First-principles data

compound, symmetry, system, method, remark, result
Pb₃SbTe₂, Immm, -, r²SCAN+rVV10, -, ratio of the second-greatest to the greatest of the three principal plasma energies 0.65; share of sunlight that a flat surface absorbs 36 %; plasmonic quality −ε1/ε2 at 350 nm 1.61; reflectance at 350 nm 75 %; contrast of the reflectance between polarisations at 350 nm 2 points
Ag₃CuSi₂Te₆, P1, -, r²SCAN+rVV10, -, energy of formation -0.06 eV/atom
SrGe2O5, Pnma, -, DFT (r2SCAN), -, density 4.41 g/cm³; energy above competing phases 59 meV/atom; cohesive energy 5.17 eV/atom
BeTa2SiO8, I-4m2, -, DFT (r2SCAN), -, bulk modulus 268 GPa
ordered K₀.₅Na₀.₅Cu₃S₂, P3̄m1, -, an optimally tuned hybrid (PBE-based), -, tuned share of exact exchange at short range 28.1 %; spread of the Wannier function that it's tuned on 0.68 Å²
Hf3CoIr2Bi3, Imm2, -, DFT (r2SCAN), with spin-orbit coupling, energy above competing phases 47 meV/atom
AsGaMgTe, Pca2₁, (120) surface, r²SCAN+rVV10, -, surface energy 0.54 J/m2
Bi₂Ge₂O₇, Fd3̄m, -, hybrid DFT (HSE06), -, "electronic permittivity 5.23; lowest optical vibration at Γ -70 cm⁻¹; highest vibration at Γ, with the longitudinal shift 706 cm⁻¹"
InNaSn, P6₃mc, -, DFT (r2SCAN), -, energy of formation -0.29 eV/atom
CO₃Ti₄, Pm3̄m, -, DFT (r2SCAN), -, ratio of the second-greatest to the greatest of the three principal plasma energies 1; share of sunlight that a flat surface absorbs 23 %; transmittance of daylight through a film 10 nm thick 47 %; plasmonic quality −ε1/ε2 at 633 nm 2.15; reflectance at 633 nm 81 %; contrast of the reflectance between polarisations at 633 nm 0 points
Ge₂La₂Te, R3̄m, -, DFT-PBEsol, -, calculated band gap 0.00 eV
Li2PdC6, R-3m, -, hybrid DFT (HSE06), -, "electronic permittivity 3.83; lowest optical vibration at Γ 178 cm⁻¹; highest vibration at Γ, with the longitudinal shift 2142 cm⁻¹"
Al₁₈N₁₇Sc, P3m1, -, DFT (r2SCAN), -, bulk modulus 187 GPa
CoGeH₂Tb, P6₃/mmc, -, DFT-PBEsol, -, bulk modulus 124 GPa
CuNiSc₂, Fm3̄m, -, r²SCAN+rVV10, -, volume 16.1 Å³/atom
CaCuO₆Pt₂, C2/m, -, r²SCAN+U, -, shear modulus 73 GPa; Young's modulus 194 GPa
Ca₆FeN₅, C2, (100) surface, DFT (r2SCAN), -, surface energy 0.67 J/m2
Cs4TlZr7Ti4Nb7O42, P1, -, r²SCANh, -, calculated least direct gap 4.55 eV; density 4.32 g/cm³
Al₆Ga₆La₄Ni, Im3̄m, -, "a learned potential, at 300 K with vibrations, on a structure that the potential relaxed and DFT didn't", -, volume at 300 K with vibrations by a learned potential 20.48 Å³ per atom
Cs2Sr2BiAsO6, P21, -, DFT (r2SCAN), -, shear modulus 11 GPa; Young's modulus 29 GPa
Zn4TeS3, I-42m, -, r²SCAN+rVV10, -, bulk modulus 72 GPa
GdLuO₄, Cm, temperature: 300, Boltzmann equation in r²SCAN, -, "mean width of the phonons, as a share of their frequency, at 300 K by the Boltzmann equation in r2SCAN 1.43 %; share of the lattice thermal conductivity that is tunnelling between modes at 300 K by the Boltzmann equation in r2SCAN 1.04 %"
SeTe₅, C2/c, -, DFT (r2SCAN), -, shear modulus 5.7 GPa; Young's modulus 14.5 GPa
GaHoSc, Pnma, (101) surface, DFT (r2SCAN), -, work function 3.26 eV